First-principles data

With HISS, we obtain for N_O near the a-Al₂O₃/bixbyite In₂O₃(001) interface (depth into In₂O₃ (bixbyite) from interface 1: 2.5 Å) (remark: one site in one model; includes a wider rearrangement of the stack; an unsure charge correction; the same calculation in HSE06 missed its lab check) a (+5/+4) charge-transition level measured from the valence-band top of bixbyite In₂O₃ of 1.27 eV and a (+4/0) charge-transition level measured from the valence-band top of bixbyite In₂O₃ of 2.41 eV. Calculations on the carbon-silicon pair (C_O–Si_Hf) in hafnium oxide (Pca2₁, No. 29) (charge +2, at a 4-fold site of O, C1 symmetry, local vibrational mode: the highest of 3, shared by the defect's C and Si) with DFT-r2SCAN (remark: its lab check passed, but had no case like this; the structure may be metastable in r2SCAN) yield a harmonic vibrational frequency of 953 cm^-1, a harmonic wavenumber for a supercell of 96 lattice sites with single-k-point sampling of 962 cm^-1, an ω_harm (¹²C → ¹³C at the defect's C) of 933 cm^-1 and an ω_harm (defect ²⁸Si → ³⁰Si) of 948 cm^-1. Calculations on an O atom (bonded to 2 In and 1 Ga; 3.87 Å from the defect) at an O vacancy (charge 0; the missing O was bonded to 2 In and 1 Ga; nearest metals In at 1.9 Å, In at 2.1 Å, Ga at 2.2 Å, In at 3.6 Å and In at 3.6 Å) in a-InGaO (In:Ga = 2:1) with DFT-r2SCAN (remark: such values missed their lab check; a learned potential made the glass; it may ionize in a larger cell) yield a nuclear quadrupole coupling constant C_Q of ¹⁷O of 3.72 MHz and an asymmetry parameter of the nuclear quadrupole interaction of 0.62. With HISS, we obtain for an O vacancy with added H near the Al₂O₃/As-terminated GaAs(001) interface (depth 1.8 Å into a-Al₂O₃ above interface 1, the upper GaAs(001) face with As termination) (remark: one site in one model; not checked against measurements) a binding energy of H relative to a free H atom (positive if bound), charge state -1 before and after binding of 3.23 eV, a hydrogen binding energy referenced to the free atom (Fermi energy at the GaAs valence-band maximum, positive if favourable) of 2.62 eV, a binding energy relative to an isolated H atom with the Fermi level at midgap of GaAs (positive = bound) of 2.36 eV and an energy cost of removing the bound H as a free atom with E_F at the conduction band edge of GaAs of 3.17 eV. With PBEsol ΔSCF on r²SCAN+rVV10 geometries, we obtain for an N atom (in a molecule with no bond to the surface; bonded to 2 C and Zr; one of 3 alike) of intact adsorbed ZrCp(NMe2)3 on amorphous SiO2 with 4.1 OH per nm² (coverage 0.69 per nm²) (remark: not checked against measurements; one small patch, and a learned potential made the glass; the surface is metastable, as it has a lower form; at best metastable, as a reacted form is lower) a N 1s core-level binding-energy shift relative to N bonded to 2 C and Zr in gaseous ZrCp(NMe2)3, averaged over 3 such atoms of 0.61 eV. With DFT-r2SCAN, we obtain for a Zn atom (bonded to 4 O at 1.91 to 2.11 Å) in a-GaZnO (Ga:Zn = 1:2) (non-defective cell, melt-quench realization 4) (remark: such values missed their lab check; a learned potential made the glass) a ⁶⁷Zn NQCC (C_Q) of 24.3 MHz and an asymmetry parameter of the nuclear quadrupole interaction of 0.61. With rev-vdW-DF2, we obtain for the reaction Ru(Me-amd)2* → Ru(CH3NC(CH3)NCH2)(Me-amd)* + H* on Al/Ru-terminated RuAl(110) (Me-amd: N,N'-dimethylacetamidinate) (remark: this method missed its lab check) an activation energy from the adsorbed reactant of 0.61 eV. Calculations on Li on Ga's site next to S on N's site in wurtzite GaN (P63mc) (in its lowest form at each charge) with DD-r²SCAN (remark: not checked against measurements) yield a lowest eigenvalue of the elastic dipole tensor in charge state -1, with the Fermi level at the VBM (positive for lattice expansion) of 12.4 eV, a P_2 (principal elastic dipole components ordered P_1 ≤ P_2 ≤ P_3, positive = expansive), q = -1, E_F = E_VBM of 13.4 eV and a most positive principal value of the elastic dipole tensor for charge state -1, Fermi level pinned at the VBM (positive for an expansive defect) of 16.4 eV. Calculations on Sn substituting for Ga at an undissociated screw dislocation in gallium arsenide (F4̄3m, No. 216) (Burgers vector 1/2⟨110⟩, line along ⟨110⟩, core structure: glide set, reconstructed with a double period, one defect per 16.0 Å of line) with dielectric-dependent r²SCAN hybrid on r²SCAN geometries (remark: the same calculation in r2SCAN missed its lab check in Si) yield a dislocation binding energy of the defect with charge +1, positive if attractive of 0.48 eV. With DFT-HSE06, we obtain for the aluminum-tantalum pair (Al_Hf–Ta_Hf) in ordered Hf₀.₅Zr₀.₅O₂ (Pc, No. 7) (alloy with ordered site occupancies, energetically preferred defect structure taken separately for each charge) (remark: the supercell may bias an open shell's anisotropy; not checked against measurements) a slope of defect formation energy vs. (001) biaxial tensile strain, charge state +1, Fermi level at VBM of 112 meV/% and a rate of change of formation energy with axial tensile strain, stress applied along [100] only, charge +1, electron chemical potential at the valence band maximum of -6 meV/%. Calculations on the calcium-titanium pair (Ca_Al–Ti_Al) in aluminum nitride (q = 0) with DFT-r2SCAN (remark: such values missed their lab check, which had only other elements) yield an Al 2p E_B(defective) − E_B(pristine) in the initial-state picture for an atom 2.8 Å from the defect centre of -0.14 eV, an Al 2p E_B(defective) − E_B(pristine) in the initial-state picture for an atom 3.8 Å from the defect centre of 0.35 eV, an Al 2p binding-energy shift from the defect-free crystal in the initial-state approximation (average of 2 atoms 4.1 Å from the defect center) of 0.19 eV and an Al 2p binding-energy shift from the defect-free crystal in the initial-state approximation (average of 2 atoms 4.4 Å from the defect center) of 0.21 eV. Calculations on the gas-phase reaction TiI(OMe)3 → Ti(OMe)3 + I with a collision-limit estimate on PBE0-D3(BJ) (remark: not checked against measurements) yield an upper limit of log10 k∞ (k∞ in s⁻¹) at 200 °C of -12.7, an upper limit of log10 k∞ (k∞ in s⁻¹) at 300 °C of -7.4 and an upper limit of log10 k∞ (k∞ in s⁻¹) at 400 °C of -3.7. With r²SCAN+rVV10, we obtain for a zero-bias MIM junction of FE ZrO₂(001) (Pca2_1) with W(110) on both sides (8 cation planes thick, bcc W strained to fit the film, abrupt single-domain model, polarization counted from cubic fluorite, with 1/2 N added for each outermost cation at its top interface, polarized toward the top interface) (remark: not checked against measurements) an out-of-plane internal field E_int in the film (positive if parallel to the polarization) of -0.4 MV/cm. Calculations on the SiH₃Br/HfSi(210) adsorption system (Si-terminated surface, crystal axes chosen so that b < c < a) with RPBE//rev-vdW-DF2 (remark: the same calculation in rev-vdW-DF2 missed its lab check on binding energies; some starts fell apart, so it may be short-lived) yield an adsorption free energy in the harmonic approximation at 200 °C and 10 Pa of 0.41 eV, an adsorption free energy in the harmonic approximation at 300 °C and 10 Pa of 0.66 eV and an adsorption free energy in the harmonic approximation at 400 °C and 10 Pa of 0.91 eV. With PBE0-D3(BJ) on r²SCAN+rVV10 geometries, we obtain for one Ar atom in Na₂Si₂O₅ (amorphous) (at one cell's bottleneck, in a ring of 2 Na, 4 Si and 6 O atoms, centred 2.13 Å from the nearest atom of the undisturbed glass, closest contact Ar to Na 2.53 Å) (remark: not checked against measurements; a learned potential made the glass; bonds of the glass change) a bottleneck energy of the easiest permeation path through the glass, relative to the permeant in vacuum of 1.75 eV and a migration energy E_m (deepest site to the peak of the lowest-barrier path across the glass) of 1.38 eV. With rev-vdW-DF2//r²SCAN+rVV10, we obtain for the ligand transfer F* + HCOOH → HCOO* + HF, which hands HCOO to a top Zr atom (originally bonded to 6 F) on ZrF₄(1̄11) in the β phase (cell area 1.80 nm²) (remark: not checked against measurements; the product has a lower form) an overall reaction energy, separated reactants to separated products of 0.62 eV and a product desorption energy of 0.22 eV. With G0W0@ωB97X-D3(BJ)//ωB97X-D3(BJ), we obtain for gaseous CH3Br (name: bromomethane) (remark: not checked against measurements) a BE of occupied level 4 (levels counted from the highest, degeneracies grouped) of 22.1 eV and a BE of occupied level 5 (levels counted from the highest, degeneracies grouped) of 25.6 eV. Calculations on the aqueous cleavage of the Ta-O bond of TaO(OH)2-OTaO(OH)2 (a cluster model of Ta2O5) by HF (no further explicit waters, etchant at 1 mol/L, a path on which the metal first binds the new group) with ωB97M-V/SMD//B3LYP-D4 (remark: this method missed its lab check; includes the metal's uptake of water; the metal may hold too few waters; forms with a further bridge, which can be much lower, were left out) yield a G(reactant complex) − G(separated reactants) at 25 °C of -5.7 kJ/mol, a Gibbs energy of activation for TS1 measured from the separated reactants (Ta-F formation and H transfer, 25 °C) of -3.1 kJ/mol, a G_rel of the intermediate after coordination of a new non-water ligand to the metal and before bond cleavage (25 °C, reference: separated reactants) of -69.6 kJ/mol, a G(TS2) − G(separated reactants) for the Ta–O bond-breaking step at 25 °C of 1.7 kJ/mol and a Gibbs free energy change from the separated reactants to the product complex at 25 °C of -12.6 kJ/mol. With r²SCAN+rVV10 on rev-vdW-DF2 geometries, we obtain for an ordered monolayer of the thiol C7H8S (R-SH → RS* + ½ H2, R = benzyl) on bare Ta(110) (remark: not checked against measurements; a small difference, which magnifies errors; at one density or more, a packing with broken molecules is lower, so the layer may not last; at one density or more, a ring has leant over, and binds through its carbons) an incremental reaction energy per added molecule (3.72 → 4.35 nm⁻², negative if exothermic) of -0.2 eV. With DFT-r2SCAN, we obtain for interstitial Cu at the Zn core of the 30° Shockley partial in ZnSe (F-43m) (Burgers vector 1/6⟨112⟩, line along ⟨110⟩, glide plane (111), core structure: glide set, unreconstructed, one defect per 16.0 Å of line) (remark: this method missed its lab check in Si; only the best place tried, as it's hardly bound or is repelled; includes the potential of a charged line, which depends on the cell) a dislocation binding energy of the defect with charge +1, positive if attractive of -0.05 eV. With r²SCAN+rVV10, we obtain for the reaction Al-O + H2 → Al-H + H-O of one molecule with one Al-O bond in Al₂SiO₅ (amorphous) (one representative bond, d(Al–O) = 1.76 Å, forming ∠Al–O–Al = 114° and 128°, attacked Al bound to 4 O, leaving O to 3 Al) (remark: barely checked against measurements; a learned potential made the glass; probably about 0.2 eV too low, to judge by coupled cluster on molecules; the search is unsure in glasses with a metal; the attacked bond doesn't fully break; a higher saddle may lie on the way) a ΔE‡ (relative to the separated gas molecule and glass) of 2.53 eV and an activation energy E_a from the lowest-energy pre-reaction state at the bond of 2.55 eV. With harmonic transition-state theory on RPBE//rev-vdW-DF2, we obtain for the elementary step SiICH₃* → CH₃* + SiI* on Ti₅Si₃(0001) with mixed Si/Ti termination (remark: the program warned about an electronic state; the saddle has no imaginary mode on a rigid slab) a log10 of the rate constant of the forward reaction in s⁻¹ at 200 °C of 0.9, a log10 of the rate constant of the forward reaction in s⁻¹ at 300 °C of 3.2, a log10 of the rate constant of the forward reaction in s⁻¹ at 400 °C of 4.7 and a common logarithm of the rate constant of the back reaction in s⁻¹ per site, at 300 °C and unit coverages of 2.4. With DFT-r2SCAN, we obtain for an In atom (bonded to 6 O; 3.89 Å from the defect) at an O vacancy holding one H (charge +1; as H on metal; the missing O was bonded to 3 In; nearest metals In at 1.9 Å, In at 2.0 Å, In at 2.1 Å, In at 3.6 Å and In at 3.7 Å) in a-InZnO (In:Zn = 5:1) (remark: such values missed their lab check, which had only other elements; a learned potential made the glass) an indium-115 quadrupolar coupling C_Q of 171 MHz and an asymmetry parameter of the nuclear quadrupole interaction of 0.84. Calculations on CH₃O(ads) on Rh(100) (A = 1.16 nm²) with RPBE//rev-vdW-DF2 yield a coverage-dependent average formation energy per adsorbate, θ = 0.9 nm⁻², relative to CH₄, H₂O and H₂ in the gas phase of 1.45 eV, a coverage-dependent average formation energy per adsorbate, θ = 2.6 nm⁻², relative to CH₄, H₂O and H₂ in the gas phase of 1.52 eV, a coverage-dependent average formation energy per adsorbate, θ = 4.3 nm⁻², relative to CH₄, H₂O and H₂ in the gas phase of 1.54 eV, a coverage-dependent average formation energy per adsorbate, θ = 6.0 nm⁻², relative to CH₄, H₂O and H₂ in the gas phase of 1.58 eV, a coverage-dependent average formation energy per adsorbate, θ = 6.9 nm⁻², relative to CH₄, H₂O and H₂ in the gas phase of 1.60 eV and a coverage-dependent average formation energy per adsorbate, θ = 7.7 nm⁻², relative to CH₄, H₂O and H₂ in the gas phase of 1.73 eV. Calculations on a vacant N site near the interface of Si₃N₄ on both polar faces of GaN (N-face (0001̄) GaN/a-Si₃N₄ interface 2, site 3.7 Å into the Si₃N₄, bonded to 3 Si) with TASK (remark: one site in one model; includes a wider rearrangement of the stack; not converged with the cell's size; the same calculation in HSE06 missed its lab check) yield a disproportionation energy U_eff for 2 D^q → D^(q+1) + D^(q−1), q = +2 of -0.16 eV. With r²SCAN+rVV10, we obtain for monoclinic (P21/c) ZrO2 with Ba on 6.25% of the cation sites and Nb on 12.5% of the cation sites (stress-free, one quasi-random Zr26Nb4Ba2O64 cell) (remark: not checked against measurements) a shortest lattice parameter of the pseudocubic cell of 5.174 Å, a median of the three pseudocubic lattice parameters of 5.244 Å and a length of the longest pseudocubic cell edge of 5.307 Å. With ωB97M-V/SMD//B3LYP-D4 with 12 explicit outer waters, we obtain for [Y(SO₄)(OH)(H₂O)₆] (solvent: water) (dodecahedral, singlet, ligand bound by 1 sulfuryl O; ligand, in any protonation state: sulfate) a total IAO charge on the outer water molecules of 0.06 e. With DFT-PBEsol, we obtain for Mn on the Co site at the coincidence interface between B20 CoSi(001) and O-terminated α-quartz SiO₂(0001) (solute coverage 1 atom per 1.54 nm², 8:7 coincidence cell, 0° rotation, SiO₂ strained 2.9% and 1.8%) (remark: not checked against measurements; an idealized interface, with no sites tried inside the SiO2; the partner has distorted; the host has moments that may be an artifact; the interface was relaxed in a higher electronic state) an E_seg at the most stable segregation site, relative to a substitutional site in bulk CoSi (negative if bound) of -0.82 eV. With DFT-r2SCAN, we obtain for polar orthorhombic (Pca21) ZrO2 with Nd on 6.25% of the cation sites and compensating vacancies on 1.56% of the O sites ((111) film at 0% biaxial strain, one quasi-random Zr30Nd2O63 cell, lowest unconstrained path found for polarization reversal in 32 formula units) (remark: not checked against measurements) a polarization switching barrier of 26.4 meV per formula unit. With DFT-PBEsol, we obtain for diffusion of interstitial nickel in theta-alumina (C2/m, No. 12) (path: the lowest for long-range travel along one line, charge 0) (remark: not checked against measurements) a migration energy barrier of 0.43 eV, an activation volume for migration (positive when the barrier increases with pressure) of -0.7 Å³, a rate of change of the diffusion barrier with equibiaxial tensile strain in the (001) plane of 36 meV/% and a slope of the hopping barrier versus tensile strain for uniaxial loading along [100] of -7 meV/%. Calculations on an O atom (bonded to 2 Ga and 1 Zn; to 2 Ga and 2 Zn without the defect; 3.04 Å from the defect) at interstitial H (charge +1; as a hydroxyl; nearest metals Ga at 2.2 Å, Zn at 2.3 Å, Zn at 2.3 Å, Zn at 2.7 Å and Zn at 2.8 Å) in amorphous mixed oxide of indium, gallium and zinc in the atomic proportions 1:3:6 with LAK on r²SCAN geometries (remark: such values missed their lab check; a learned potential made the glass; includes a lasting rearrangement of the glass) yield a nuclear quadrupole coupling constant C_Q of ¹⁷O of 3.96 MHz. With r²SCAN-D4//ωB97X-D3(BJ), we obtain for the gas-phase protolysis SiH2Cl2 + H2 → SiH3Cl + HCl a 298 K reaction enthalpy of 87.7 kJ/mol.